{"compound": "Tl2Hg3Cd5Te9", "space_group": "Cm", "method": "r2SCAN+rVV10", "bulk modulus [GPa]": 38}
{"compound": "Mg3Co9Si16O39(CN)F9", "space_group": "P1", "method": "r2SCAN+U", "bulk modulus [GPa]": 35}